DFT (PBEsol) gives U2CoS5 (space group C2/c, monoclinic) a lattice constant a of 14.11 Å, a lattice constant b of 5.766 Å, a lattice constant c of 6.904 Å, a density of 8.279 g/cm³, a mean distance to the nearest neighbour of 2.444 Å and a β of the conventional cell of 96.94 °.
MACE-MPA-0 (machine-learned potential) gives W2CoPtSi2 (space group R-3m, rhombohedral) (remark: doubtful: it relaxed to a cell whose proportions differ from the given one's by over 8%) a shear modulus (Hill average) of 16.91 GPa, a Young's modulus (Hill average) of 49.25 GPa, an elastic constant C11 of 267.7 GPa, an elastic constant C12 of 215.9 GPa, an elastic constant C13 of 131.1 GPa and an elastic constant C33 of 233.6 GPa.